{"formula": "β-WP2(010) grown on tetragonal MgSiAs2(100)", "xc": "r2SCAN+rVV10", "minimum interfacial distance [angstrom]": 2.39, "interfacial dipole [eV]": 0.24}
{"formula": "I4/mcm Ir3Si(001) on P4/nmm SrTiN2(001)", "xc": "r2SCAN+rVV10", "minimum interfacial distance [angstrom]": 2.10, "interfacial dipole [eV]": 3.59}
{"formula": "P4/mmm MnPt(101) on Pna21 BeSiN2(100)", "xc": "r2SCAN+rVV10", "minimum interfacial distance [angstrom]": 1.96, "interfacial dipole [eV]": -0.03}
{"formula": "Cmcm NiB(010) on P42/mnm MgF2(100)", "xc": "r2SCAN+rVV10", "minimum interfacial distance [angstrom]": 2.15, "interfacial dipole [eV]": 0.16}
{"formula": "orthorhombic CuTe(001) grown on orthorhombic Pd7Se4(110)", "xc": "r2SCAN+rVV10", "minimum interfacial distance [angstrom]": 2.62}
{"formula": "hexagonal Cr2AlC(0001) grown on cubic Li2AgSb(110)", "xc": "r2SCAN+rVV10", "minimum interfacial distance [angstrom]": 2.65, "interfacial dipole [eV]": 1.01}
{"formula": "Fd-3m LaRh2(100) on P42/nmc Zn3P2(001)", "xc": "r2SCAN+rVV10", "minimum interfacial distance [angstrom]": 2.20, "interfacial dipole [eV]": -0.17}
{"formula": "cubic Mo3Ge(111) grown on monoclinic Y2SiO5(10-1)", "xc": "r2SCAN+rVV10", "minimum interfacial distance [angstrom]": 1.99, "interfacial dipole [eV]": 1.05}
{"formula": "TiSi2(001) (Fddd) grown on rhombohedral AlF3(0001)", "xc": "r2SCAN+rVV10", "minimum interfacial distance [angstrom]": 2.04, "interfacial dipole [eV]": -2.81}
{"formula": "tetragonal HfSiS(001) grown on cubic InP(110)", "xc": "r2SCAN+rVV10", "minimum interfacial distance [angstrom]": 3.28, "interfacial dipole [eV]": 0.04}
{"formula": "monoclinic NbSb2(20-1) grown on triclinic HfZrO4(001) [baddeleyite (001)]", "xc": "r2SCAN+rVV10", "minimum interfacial distance [angstrom]": 2.07, "interfacial dipole [eV]": 0.24}
{"formula": "orthorhombic Ta3S2(010) grown on cubic HfPdSn(110)", "xc": "r2SCAN+rVV10", "minimum interfacial distance [angstrom]": 2.37, "interfacial dipole [eV]": 0.54}